Computed values

- CrWN2 [P-6m2]: GGA-PBE (remark: doubtful: it includes the strain energy of another functional's geometry) total energy with respect to the P-62m-ordered phase 67.99 meV atom⁻¹